Computed values

Calculations on AuAg<sub>2</sub>Sn<sub>3</sub> [P6<sub>3</sub>/mmc, #194] (on the lattice of AuCu2Sn3) with MS2 yield a DOS near E<sub>F</sub> (about ±0.4 eV) of 0.307 states/eV per atom.

With SOGGA, we obtain for Hf4NbS8Te2 [P3m1] a DOS near E<sub>F</sub> (about ±0.4 eV) of 0.298 states/eV per atom.